Computed values

Within HSE06, AuTlI4 [C2/m, #12] is found to have a theoretical band gap of 0.92 eV. Within evGW0@PBEsol, Rb2CdGeTe4 [I-42m] is found to have a theoretical band gap of 1.90 eV. Within SOGGA, C4H5N3O5 [P-1] (-1.2% biaxial strain in the (001) plane) is found to have a theoretical band gap of 2.61 eV. Pb2ZnSSe2 [Cmc21] was studied in evGW0@r2SCAN, where its theoretical band gap equals 1.67 eV. BaAu [Pm-3m, #221] was studied in N12-SX, where its theoretical band gap equals 0.00 eV. Within HSE06, Cs4Tl4Te4SeS [P-1, #2] is found to have a theoretical band gap of 0.00 eV. Fe8Al [I4/mmm, #139] was studied in r2SCAN-L, where its theoretical band gap equals 0.00 eV. Within vdW-DF2, fluorite-type lead(IV) oxide is found to have a theoretical band gap of 0.00 eV. Experiment gives PbO2 (β, P42/mnm) an optical gap of 1.7 eV. Sc5RuPd4 [P4/mmm, #123] was studied in MS0, where its theoretical band gap equals 0.00 eV. Within PBE0-1/3, orthorhombic GeS [Pnma] is found to have a theoretical band gap of 2.89 eV. In experiments on it, the band gap is 1.65 eV (orthorhombic, direct). Hf5Sb4 [I4/m, #87] was studied in PBEsol, where its theoretical band gap equals 0.00 eV. RbAlI4O12 [C2, #5] was studied in M06-HF, where its theoretical band gap equals 10.99 eV.